First-principles data

* Ga2AlP3 (Cmc21), Cmc21 order with 56% unlike pairs: PBE energy relative to the Cmc21 ordering with 44% unlike pairs 0.479 meV per atom